Within DFT-PBEsol, FeAlSn (No. 107) (+0.75% biaxial strain in the (001) plane) is found to have a volume of 15 A^3/atom.
B₂Al₅As₄P₃ (No. 160) was studied in DFT (r2SCAN), where its volume equals 19 A^3/atom.
Within PBE0-1/3, LiLuNiPb (No. 216) (+0.5% biaxial strain in the (001) plane) (remark: doubtful: the k-points may have missed a band edge, or a crossing of bands) is found to have a calculated smallest valence-to-conduction band gap at the same k-point of 1.498 eV.
Within DFT-PBEsol, CaCoPdGe₂ (No. 119) is found to have a bulk elastic modulus of 98 GPa.